DFT results

With HSE06, we obtain for a nearest-neighbor Ta_Hf–Ca_Hf pair in monoclinic HfO2 (P2_1/c, no. 14) (charge 0, spin 1/2, about C1 symmetry, nucleus: Ta with 7 O at 1.87 to 2.24 Å, part of the defect, 3.85 Å from the atom with the most spin) (remark: transition-metal guests' couplings missed their lab check; this charge is never the stable one; the PAW potential made test molecules' isotropic parts too large; the isotropic part lacks core polarization; in a test radical the isotropic part was over 25% off the all-electron value) a principal ¹⁸¹Ta hyperfine value (smallest in size) of -0.20 MHz, a principal ¹⁸¹Ta hyperfine value (middle in size) of -0.53 MHz and a principal ¹⁸¹Ta hyperfine value (largest in size) of -0.55 MHz.